DFT results

hydroxylated monoclinic HfO2(-111), with 2.3 terminal OH and 2.3 bridging OH per nm², surface Hf atom (bonded to 6 O, and to Cl of the adsorbate; 1.8 Å below the adsorbate-free surface's top heavy atom; one of 3 alike) beside reacted HfCl4 (split into Cl3Hf (on Hf and O) and Cl (on Hf)), coverage 0.76 per nm² | r2SCAN+rVV10 (remark: other products may be lower) | shortest bond length Hf-O: 2.01 Å | longest bond length Hf-O: 2.30 Å | bond length Hf-Cl (to the adsorbate): 2.79 Å